First-principles data

When Ga incorporated on the Ge sublattice in monoclinic ZnInGeN3 in P2_1 (1 of 6 replaced) is calculated with LDA (remark: doubtful: it includes the strain energy of another functional's geometry), the substitution energy E_sub is 1.39 eV.
We ran rVV10 on vanadium incorporated on the W sublattice (next to 2 S and 4 Se) in monoclinic TaW3S5Se3 in Pm (1 of 6 replaced) and found that its substitution energy E_sub is -0.33 eV.